Calculations on the (110) surface of LiGaSe2 (Pna21) with r2SCAN yield a surface energy of 0.46 J/m2.

With r2SCAN, we obtain for ZrGe7O16(001) surface (C2) a surface energy of 1.78 J/m2.

Calculations on SrCaAgIO6(011) surface (P21) with r2SCAN yield a surface energy of 0.73 J/m2.

With r2SCAN, we obtain for PbSb2O6-type strontium metaantimonate(2-1-12) surface a surface energy of 1.08 J/m2.

With r2SCAN, we obtain for KBiO2(010) surface (C2/c) a surface energy of 0.20 J/m2.

With r2SCAN, we obtain for ScHfVSiO8(100) surface (I-4m2) a surface energy of 0.88 J/m2.

With r2SCAN, we obtain for Mo2GaB2(001) surface (I-4m2) a surface energy of 1.38 J/m2.

Calculations on WSiO5(001) surface (P4/n) with r2SCAN yield a surface energy of 0.29 J/m2.

With r2SCAN+rVV10, we obtain for the (2-1-13) surface of Cd4TeS7 (R3) a surface energy of 0.58 J/m2.

With r2SCAN, we obtain for SrCu2O2(101) surface (Immm) a surface energy of 0.42 J/m2.

With r2SCAN, we obtain for the (211) surface of ZrNi4Cd (F-43m) (no spin) a surface energy of 2.16 J/m2.

Calculations on Sr2Pd2Au15(11-20) surface (R-3m) with r2SCAN yield a surface energy of 0.91 J/m2.

With r2SCAN, we obtain for TiTa3Re4(02-21) surface (R-3m) a surface energy of 3.67 J/m2.

Calculations on KLiTlMgSbSe4(0001) surface (R3m) with r2SCAN+rVV10 yield a surface energy of 0.30 J/m2.

With r2SCAN, we obtain for Zn8Ga4TaSb3N16(01-1) surface (P1) a surface energy of 1.38 J/m2.

Calculations on the (11-20) surface of Nb2S5 (P321) with r2SCAN+D4 yield a surface energy of 0.04 J/m2.

Calculations on TiNbAl2(112) surface (I4/mmm) with PBEsol yield a surface energy of 1.98 J/m2.

Calculations on YGaTe(0001) surface (P-3m1) with r2SCAN yield a surface energy of 0.04 J/m2.

With r2SCAN, we obtain for CuMnSe2(111) surface (I-42d) a surface energy of 0.46 J/m2.

With r2SCAN+rVV10, we obtain for Al4Sb3As(310) surface (P-43m) a surface energy of 0.91 J/m2.

With r2SCAN, we obtain for YPd2Si(110) surface (Pnma) a surface energy of 1.42 J/m2.

With r2SCAN, we obtain for Fe3Ni4Al8(210) surface (Pm-3m) a surface energy of 2.16 J/m2.

Calculations on CaNb3O6(0001) surface (P6322) with r2SCAN yield a surface energy of 1.14 J/m2.

Calculations on Sc3ZrN4(100) surface (I4/mmm) with r2SCAN yield a surface energy of 1.45 J/m2.